Crystal  Space group  Case  lab value  Functional  E$_{form}$ [eV atom⁻¹]
K$_3$BiPa$_2$O$_9$  Cmmm  -  -  r2SCAN meta-GGA  -2.69
TlCaPb2SnV3O12  P-1  -  -  HSE06 hybrid DFT  -2.11
Cu4S3  P21212  -  -  r2SCAN meta-GGA  -0.28
Ag$_2$ZnSnTe$_3$S  Cm  -  -  r²SCAN+rVV10  -0.26
LiCdAl$_3$As$_4$  P$\bar{4}$3m  -  -  r²SCAN+rVV10  -0.54
Ru8PdPt  R3m  -  -  r2SCAN meta-GGA  0.01
W$_5$Re$_2$C$_7$  Amm2  -  -  DFT (PBEsol)  -0.17
CaPt$_{10}$Cu$_{18}$Zn$_3$  P4/mmm  -  -  r2SCAN meta-GGA  -0.22
Hf$_2$BBi$_2$  P$\bar{3}$m1  -  -  revTPSS  -0.48
Lu$_4$In$_2$Se$_7$  P2$_1$/m  -  -  r²SCAN+rVV10  -1.61
CuMgWMoO$_8$  P$\bar{1}$  -  -  r2SCAN meta-GGA  -2.14
RhGeP  Pmn2$_1$  -  -  r2SCAN meta-GGA  -0.51
Ni$_3$Sb$_2$Se  Cmcm  -  -  r²SCAN+rVV10  -0.24
pyrophanite (manganese titanate)  -  -  formation enthalpy -1355.6 kJ/mol (298 K)  HSE06 hybrid DFT  -2.75
SrMg$_{15}$As$_8$N$_{24}$  P1  no spin  -  r²SCANh  -0.64
KBa$_3$Hf$_2$NbO$_{10}$  Amm2  -  -  r2SCAN meta-GGA  -3.32
LiAlS2  I-42d  -  -  r2SCAN meta-GGA  -1.47
Zn$_2$Ge$_5$N$_8$  P$\bar{4}$2m  -  -  HSE06 hybrid DFT  -0.07
GdGe26Si26P  R3m  -  -  r2SCAN meta-GGA  0.03
CaVO$_2$  R$\bar{3}$m  -  -  r²SCAN+U  -2.71
NaBiO3  R-3c  -  -  r2SCAN meta-GGA  -1.26
ScTi2Mo2Ru2  R-3m  -  -  r2SCAN meta-GGA  -0.46
CdGe2O5  P-1  -  -  r2SCAN meta-GGA  -1.71
MgIn$_2$N$_2$  R$\bar{3}$m  -  -  r2SCAN meta-GGA  -0.35